Calculated properties

With RPBE + harmonic transition-state theory on rescaled r2SCAN geometries and vibrations, we obtain for Br_i diffusion in cubic cobalt monosilicide in P2_13 (on the way Br takes a site of Co and pushes that atom out, under 1 bar of Br2, as if the solution stayed dilute and no compound formed) (remark: not checked against measurements; the small cell strains the interstitial, raising its energy; the small cell strains the saddle, raising its energy; one saddle of the network is mostly a move of host atoms, with an assumed prefactor; an unconverged hop may be higher) a log10 permeability in atoms/(m·s) at 100 °C of -135.0, a log10 permeability in atoms/(m·s) at 400 °C of -67.3 and a log10 permeability in atoms/(m·s) at 800 °C of -36.0.
Calculations on the Na_Zr defect in hexagonal zirconium diboride in P6/mmm (rich limits set by the pure elements or spontaneous vacancies, ignoring other compounds) with RPBE on r2SCAN geometries (remark: not checked against measurements; may not be converged with the cell's size) yield a solution energy of Na under Zr-rich conditions, relative to bulk Na of 4.32 eV and a solution energy of Na under B-rich conditions, relative to bulk Na of 1.34 eV.
With r2SCAN ΔSCF on HSE06 geometries, we obtain for an O atom (bonded to 1 Zn at 1.93 Å and 2 In at 2.06 Å; 2.7 Å from the defect's centre; 2.8 Å into the amorphous InGaZnO4 from the interface) at a Ga vacancy with added H (charge -2; 1.1 Å into the amorphous InGaZnO4 from the interface) in a stack of amorphous InGaZnO4 with an amorphous SiO2 overlayer (model #2) (remark: atoms' shifts narrowly missed their lab check; one small model of the interface; includes a wider rearrangement of the stack; atoms move off their sites) an O 1s core-level shift relative to the same atom in the defect-free structure of -0.64 eV.
With DD-r2SCAN, we obtain for Ta on Ga's site in zinc-blende GaP in F-43m (net spin 1 μB at charge +1 and 2 μB at charge 0) (remark: such values missed their lab check) a classical (Franck-Condon) emission energy for radiative electron capture at charge +1 of 1.47 eV, a vertical optical transition energy for electron ionization at q = 0 of 1.69 eV, a vertical emission energy for radiative capture of a hole by the defect in charge state 0 of 0.66 eV and a vertical photoionisation energy for hole release from charge state +1 of 0.89 eV.